DFT results

With DFT-r2SCAN, we obtain for Sb on La's site in hexagonal La2O3 in P-3m1 (net spin 1 μB at charge -1 and 0 μB at charge -2, in a metastable form at charge -2) (remark: one charge is never the lowest (negative U); such values missed their lab check) a relaxation energy (charge -1, from the geometry of charge -2) of 1.11 eV, a Huang Rhys factor (charge -1, from the geometry of charge -2) of 43, an effective phonon energy (charge -1, along the -1/-2 configuration coordinate) of 21 meV, a relaxation energy (charge -2, from the geometry of charge -1) of 1.20 eV, a Huang Rhys factor (charge -2, from the geometry of charge -1) of 43 and an effective phonon energy (charge -2, along the -1/-2 configuration coordinate) of 24 meV.